Computed values

| Formula | Case | Method | ⟨r(Sn–NH₃)⟩ [angstrom] | Average Sn–O distance to the hydroxo ligands [angstrom] | Sn–water bond distance (avg.) [angstrom] | Number of H-bonds donated to outer-shell waters | H-bond count with outer waters (solute as acceptor) |
|---|---|---|---|---|---|---|---|
| aqueous [Sn(NH3)(OH)(H2O)2]⁺ | seesaw, singlet | B3LYP-D4/C-PCM with 12 explicit outer waters | 2.331 | 2.101 | 2.541 | 7 | 3 |